Computed values

Ca₂NF (space group I4₁/amd)
functional: DFT (r2SCAN)
second-order elastic constant C11: 179 GPa
second-order elastic constant C12: 50.8 GPa
second-order elastic constant C13: 42.7 GPa
second-order elastic constant C33: 86.0 GPa
second-order elastic constant C44: 55.9 GPa
second-order elastic constant C66: 64.5 GPa

Hf4Fe2Sn5 (space group P2/m)
functional: DFT (r2SCAN)
second-order elastic constant C46: 2.3 GPa

Cs3MnO4 (space group Imm2)
functional: r2SCAN+U
second-order elastic constant C11: 42.5 GPa
second-order elastic constant C12: 20.4 GPa
second-order elastic constant C13: 12.3 GPa
second-order elastic constant C22: 43.0 GPa
second-order elastic constant C23: 18.9 GPa
second-order elastic constant C33: 47.3 GPa

VMn2NiP2 (space group Pmc21)
functional: DFT (r2SCAN)
second-order elastic constant C11: 209 GPa
second-order elastic constant C12: 80.5 GPa
second-order elastic constant C13: 76.3 GPa
second-order elastic constant C22: 236 GPa
second-order elastic constant C23: 43.3 GPa
second-order elastic constant C33: 217 GPa